clean RuAl(110) surface by PBEsol ΔSCF on r2SCAN+rVV10 geometries (remark: its lab check passed, but had no case like this; its calibration, in a metal, may not carry over) → binding energy of ruthenium 3d5/2 core electrons in the bulk interior, relative to the Fermi energy and calibrated to one measured line 278.68 eV, binding energy of aluminum 2p3/2 core electrons in the bulk interior, relative to the Fermi energy and calibrated to one measured line 71.67 eV
amorphous In-Zn oxide (In:Zn = 5:1), O atom (bonded to 3 In at 2.12 to 2.18 Å), defect-free, quenched sample 1 by HSE06 on r2SCAN geometries (remark: such values missed their lab check; a learned potential made the glass) → ¹⁷O quadrupolar coupling constant C_Q 6.17 MHz
an isolated pair of neutral H and K atoms, lowest electronic state found by scalar-relativistic r2SCAN → splitting between the two lowest-energy electron configurations found (R = 0.1 Å) 0.85 eV, splitting between the two lowest-energy electron configurations found (R = 0.125 Å) 0.63 eV, splitting between the two lowest-energy electron configurations found (R = 0.15 Å) 0.39 eV, splitting between the two lowest-energy electron configurations found (R = 0.2 Å) 0.03 eV, splitting between the two lowest-energy electron configurations found (R = 0.25 Å) 0.05 eV, splitting between the two lowest-energy electron configurations found (R = 0.3 Å) 0.11 eV
S substituting for Al at the coincidence interface of RuAl(110) with Ti-terminated TiN(111), most stable site, one solute atom per 1.64 nm², matched at 13:21 surface cells, rotated by 11.3°, TiN strained by 1.7% and -1.2% by r2SCAN (remark: an idealized interface, with no sites tried inside the TiN) → shortest S–Ru interatomic distance involving the solute 2.29 Å, shortest S–Ti interatomic distance involving the solute 2.39 Å, shortest S–Al interatomic distance involving the solute 2.93 Å, Bader charge of the S solute -0.79 e, atomic magnetic moment of the S solute, Hirshfeld partitioning 0.00 μB, V_Vor(S solute) 12.2 Å3
non-crystalline SiO2 with 4.1 surface OH per nm², reaction O-SiH(NMe2)2* → O-SiH2(NMe2)* + MeN=CH2 (β-hydride elimination; following O-H* + SiH(NMe2)3 → O-SiH(NMe2)2* + HNMe2; the grafted Si is bonded to one O of the surface), 1.45 nm² supercell by r2SCAN+rVV10 (remark: not checked against measurements; one patch of a glass that a learned potential made) → net reaction energy to the desorbed, separated products 2.36 eV, E_rxn to the isolated products, best site sampled 2.13 eV, energy change of reaction up to the adsorbed products 1.58 eV, desorption energy of the volatile product 0.78 eV
indium gallium zinc oxide (InGaZnO4) (space group P2/m), (W_In–V_Zn) defect complex, ordered cation distribution, stable (not metastable) configuration for each charge state by DD-r2SCAN (remark: the supercell may bias an open shell's anisotropy; not checked against measurements) → slope of defect formation energy vs. (001) biaxial tensile strain, charge state +2, Fermi level at VBM 207 meV/%, dE^f/dε under [100] uniaxial tension, charge state +2, EF = EV 0 meV/%
Ga dangling bond (backed by three N) with Si in place of the Ga near the interface of SiO2 on the polar faces of GaN, in the GaN, 0.6 Å away from interface 1 with SiO2, gallium face (0001) by HSE06 (remark: one site in one model; a hybrid's energy for a metal is a doubtful reference; not checked against measurements) → passivation reaction energy (negative if exothermic) exchanging atoms with Si and α-Ga (Fermi level at mid-gap of GaN) -0.32 eV
4H-carborundum, (Cl_C–V_Si) defect complex, 4H polytype, charge 0, spin 1/2, on the hexagonal site of C and the quasi-cubic site of Si, about C1 symmetry, nucleus: C with 3 Si at 1.83 to 1.84 Å, with the most spin by HSE06 → isotropic ¹³C hyperfine coupling constant 99.2 MHz, ¹³C anisotropic hyperfine parameter b (A∥ = a + 2b) 55.9 MHz, site spin magnetisation (Voronoi-cell integration) 0.639 electrons, s-projected spin magnetization within the atom's PAW sphere 0.025 electrons, l = 1 component of the spin population in the atom's PAW sphere 0.317 electrons
non-crystalline In–Ga–Zn oxide with [In]:[Ga]:[Zn] = 3:1:2, O atom (neighbours Zn at 1.95 Å (which has 4 O), Ga at 1.96 Å (5 O), Zn at 1.97 Å (4 O), Zn at 2.07 Å (4 O)), defect-free, melt-quenched sample 7 by LAK ΔSCF on r2SCAN geometries (remark: not checked against measurements; a learned potential made the glass) → O 1s chemical shift in binding energy, referenced to the average of all O sites in the defect-free film 0.53 eV
O interstitial in amorphous In-Ga-Zn-O (In:Ga:Zn = 3:1:1), at a site where it rests at charge 0 as a peroxide ion, with O bonded to Zn at 2.01 Å, Zn at 2.01 Å, Zn at 2.09 Å, and O bonded to Zn at 1.95 Å, In at 2.42 Å, Zn at 2.46 Å by HSE06 (remark: a learned potential made the glass; not checked against measurements, and a related check on crystals missed; one site in one model) → transition level ε(2−/0) measured from the VBM 1.62 eV
aqueous reaction H2O + H12Si6 (SMILES [SiH2]1[SiH2][SiH2][SiH2][SiH2][SiH2]1) → SiH2(OH)(SiH2SiH2SiH2SiH2SiH3), 1 M undissociated species in pure water, implicit solvent only by r2SCAN-D4/SMD//B3LYP-D4 (remark: checked against only a few measurements) → ΔG_rxn at 25 °C -32.5 kJ mol⁻¹
hydroxylated m-ZrO2(-111) slab with 4.5 bridge-bonded OH per nm² of surface, C atom (in C2H7NOZr; bonded to 3 H and N; one of 2 alike) of the adsorbed product of the step (O)2Zr(NMe2)2* + H2O → (O)2Zr(NMe2)(OH)* + HNMe2 (earlier: Zr(NMe2)4 binds at O-H and loses NMe2 as HNMe2, then the grafted group loses NMe2 as HNMe2 to another O-H), 0.75 nm⁻² coverage by HSE06 ΔSCF on r2SCAN+rVV10 geometries (remark: its lab check passed, but had no case like this; the product may have lower forms) → carbon 1s ionisation energy referred to the adsorbate-free surface's vacuum level after calibration against a single measured line 289.72 eV